1. SnAgYTe3 (space group P2_1/m, no. 11), (100)-oriented surface, 8.5 Å film: vdW-DF2 (remark: doubtful: it includes the strain energy of another functional's geometry) surface formation energy 0.3 J m-2
2. La2Mg (space group Cmcm, no. 63), (001)-oriented surface, 14.3 Å film: r²SCAN (remark: doubtful: the cells may differ in a second way, such as a distortion that only some of them made, so their differences needn't come from the stated change) surface formation energy 0.8 J m-2
3. AgOF (space group C2/m, no. 12), (010)-oriented surface, 7.2 Å film: HSE06 (remark: doubtful: it includes the strain energy of another functional's geometry) surface formation energy 0.1 J m-2
4. PdYMg (space group Pnma, no. 62), (001)-oriented surface, 12.8 Å film: PBEsol surface formation energy 1.3 J m-2
5. CrMo2 (space group P-3m1, no. 164), (0001)-oriented surface, 13.2 Å film: PBEsol surface formation energy 3.3 J m-2
6. AlPtRuTi (space group P4mm, no. 99), (110)-oriented surface, 8.9 Å film: r²SCAN surface formation energy 1.7 J m-2
7. MoNbN (space group P4/nmm, no. 129), (100)-oriented surface, 9.2 Å film: r²SCAN surface formation energy 3.2 J m-2
8. BeCsF3 (space group P2_12_12_1, no. 19), (001)-oriented surface, 19.4 Å film: HISS (remark: doubtful: it includes the strain energy of another functional's geometry) surface formation energy 0.1 J m-2
9. Zn3Mg6Sr2 (space group P-62m, no. 189), (10-10)-oriented surface, 14.7 Å film: HSE06 (remark: doubtful: it includes the strain energy of another functional's geometry) surface formation energy 0.6 J m-2
10. Au2Ag3Zn6 (space group C2/m), (001) surface, 10.0 Å film: r2SCAN+SOC (remark: doubtful: it includes the strain energy of another functional's geometry) surface formation energy 0.9 J m-2
11. GaPdCaSr (space group Amm2, no. 38), (110)-oriented surface, 10.7 Å film: PBEsol surface formation energy 0.7 J m-2
12. CrIr3 (space group Pmmn), (100) surface, 8.5 Å film: vdW-DF-C09 (remark: doubtful: it includes the strain energy of another functional's geometry) surface formation energy 3.4 J m-2
13. Ta4Nb (space group I4/m), (001) surface, 6.6 Å film: r²SCAN surface formation energy 2.9 J m-2
14. Ti2Ge (space group P-62m, no. 189), (10-10)-oriented surface, 11.9 Å film: LDA (remark: doubtful: it includes the strain energy of another functional's geometry) surface formation energy 2.5 J m-2
15. Au2Nb (space group P6/mmm, no. 191), (11-20)-oriented surface, 6.9 Å film: HISS (remark: doubtful: it includes the strain energy of another functional's geometry) surface formation energy 2.0 J m-2
16. CdF2 (space group P42/mnm), (110) surface, 14.5 Å film: BEEF-vdW (remark: doubtful: it includes the strain energy of another functional's geometry) surface formation energy 0.4 J m-2
17. La3Ga2Ge4 (space group C2/m), (001) surface, 8.5 Å film: HISS (remark: doubtful: it includes the strain energy of another functional's geometry) surface formation energy 0.6 J m-2
18. aluminum oxide (space group C2/c, no. 15), (010)-oriented surface, 11.5 Å film: PET-MAD-S 1.6+D3(BJ) (machine-learned potential) surface formation energy 2.0 J m-2 [experiment: Al2O3 (phase not stated): mean surface energy = 0.9 J/m²]
19. GaZnIrTi (space group F-43m, no. 216), (110)-oriented surface, 6.5 Å film: MACE-MPA-0 (machine-learned potential) surface formation energy 1.3 J m-2
20. TlVF2 (space group R-3m, no. 166), (11-20)-oriented surface, 6.5 Å film: HSE06 (remark: doubtful: it includes the strain energy of another functional's geometry) surface formation energy 0.6 J m-2
21. Pd2Si (space group Fm-3m), (311) surface, 11.9 Å film: HSE06 (remark: doubtful: it includes the strain energy of another functional's geometry) surface formation energy 1.4 J m-2
22. Ir2Lu5 (space group C2/c, no. 15), (001)-oriented surface, 10.4 Å film: HSE06 (remark: doubtful: it includes the strain energy of another functional's geometry) surface formation energy 1.3 J m-2
23. ordered ZnSe0.6Te0.4 (space group R3m, no. 160), (11-20)-oriented surface, 6.2 Å film: PBEsol surface formation energy 0.4 J m-2
24. Sn4AgRh2 (space group R-3m, no. 166), (10-11)-oriented surface, 10.9 Å film: r2SCAN+D3(BJ) surface formation energy 1.2 J m-2